Calculated properties

Sb2Te2Se in R3m, No. 160 by r2SCAN+rVV10 -> ⟨V_Bader⟩(Sb) 24.8 Å3, ⟨V_Bader⟩(Te) 35.9 Å3, ⟨V_Bader⟩(Se) 32.5 Å3
Pt8Zn2Si in C2/m, No. 12 by r2SCAN meta-GGA -> ⟨V_Bader⟩(Pt) 17.7 Å3, ⟨V_Bader⟩(Zn) 9.7 Å3, ⟨V_Bader⟩(Si) 6.5 Å3
Ca2MgPt2 in Immm by r2SCAN meta-GGA -> ⟨V_Bader⟩(Ca) 14.2 Å3, ⟨V_Bader⟩(Mg) 8.7 Å3, ⟨V_Bader⟩(Pt) 36.3 Å3
Sr2ScVO6 in Fm-3m, No. 225 by r2SCAN meta-GGA -> ⟨V_Bader⟩(Sr) 15.9 Å3, ⟨V_Bader⟩(Sc) 7.9 Å3, ⟨V_Bader⟩(V) 6.0 Å3, ⟨V_Bader⟩(O) 12.8 Å3
LaAgOS (lanthanum silver oxysulfide) in Pcca, No. 54 by r2SCAN meta-GGA -> ⟨V_Bader⟩(Ag) 19.4 Å3, ⟨V_Bader⟩(La) 19.5 Å3, ⟨V_Bader⟩(O) 13.0 Å3, ⟨V_Bader⟩(S) 25.5 Å3
Sr2BiSbO6 in Pn-3, No. 201 by r2SCAN meta-GGA -> ⟨V_Bader⟩(Sr) 17.4 Å3, ⟨V_Bader⟩(Bi) 16.5 Å3, ⟨V_Bader⟩(Sb) 8.9 Å3, ⟨V_Bader⟩(O) 14.8 Å3
Sr2Au4AlSn3 in P-4m2 by r2SCAN meta-GGA -> ⟨V_Bader⟩(Sr) 19.9 Å3, ⟨V_Bader⟩(Au) 29.2 Å3, ⟨V_Bader⟩(Al) 12.5 Å3, ⟨V_Bader⟩(Sn) 23.6 Å3
MnZn6Al in P4/mmm, No. 123 by r2SCAN meta-GGA -> ⟨V_Bader⟩(Mn) 13.0 Å3, ⟨V_Bader⟩(Zn) 15.0 Å3, ⟨V_Bader⟩(Al) 11.9 Å3